Calculated properties

NbZrAg [I4mm] (on the lattice of HfZrAg) was studied in PBEsol, where its electronic DOS in a window of about ±0.2 eV centered on the Fermi energy equals 1.420 states/eV per atom, its ⟨v_F⟩ equals 2.510 10⁵ m/s, its free-carrier plasma energy averaged over all directions equals 4.134 eV, its intraband plasma energy for polarisation parallel to the basal plane equals 4.268 eV, its Drude plasma energy ħω_p along the c axis equals 3.853 eV and its ⟨ρλ⟩ (orientational average) equals 9.107 10⁻¹⁶ Ω m².
Ca3LaFe4C4 [I4mm] was studied in BEEF-vdW, where its atomic volume equals 16.5 Å³/atom.
TaCoNi [Imma] was studied in SevenNet-l3i5 (machine-learned potential), where its atomic volume equals 12.7 Å³/atom.
CdZrNi2 [P4/mmm] was studied in PBEsol (remark: without LO-TO splitting), where its ω_max(Γ) equals 219 cm-1.
YScGe [P4/nmm] was studied in HISS+SOC, where its electronic DOS in a window of about ±0.2 eV centered on the Fermi energy equals 0.414 states/eV per atom.
Fe4Al3Si [P4/mmm] was studied in r2SCAN (remark: doubtful: it relaxed to a cell whose proportions differ from the given one's by over 8%), where its shear sound speed (polycrystalline) equals 4.135 km/s and its θ_D from elastic constants equals 600.3 K.
Co3PtMn4 [Im-3m] was studied in r2SCAN (remark: without LO-TO splitting), where its ω_max(Γ) equals 315 cm-1.
Within HSE06, TaW2 [Cmcm] is found to have an atomic volume of 16.4 Å³/atom.
Within PBEsol, HfAu5 [P-62m] is found to have a min. optical phonon freq. at Γ (imag. as negative) of 54.56 cm-1, a phonon-limited basal-plane resistivity at 300 K of 23.66 micro-ohm cm, a c-axis electron-phonon resistivity at 300 K of 14.55 micro-ohm cm, a λ_ep of 0.392 and an electronic MFP λ_e (T = 300 K) of 7.787 nm.
RbNaI2O6 [Pm] was studied in HSE06 (remark: without LO-TO splitting), where its ω_max(Γ) equals 839 cm-1.
Within PBEsol, ZnHgSe2 [P3m1] (lattice parameters set to CdHgSe2 values) is found to have a min. optical phonon freq. at Γ (imag. as negative) of 24.98 cm-1.
RbCaSb [P4/nmm] was studied in LDA, where its computed direct band gap equals 1.728 eV.
Within MACE-MPA-0 (machine-learned potential), Ba2CdO3 [Immm] is found to have a min. optical phonon freq. at Γ (imag. as negative) of -48.67 cm-1.
Mg2C [Fm-3m] was studied in r2SCAN, where its computed direct band gap equals 1.956 eV.
Within vdW-DF-C09, Sr2Zn4InGaGe2 [Amm2] (lattice parameters set to Sr2Zn4AlGaGe2 values) is found to have an electronic DOS in a window of about ±0.2 eV centered on the Fermi energy of 0.222 states/eV per atom.
Al5As4Sb [I-4] was studied in PBEsol (remark: doubtful), where its CBM effective mass equals 0.31 m_e.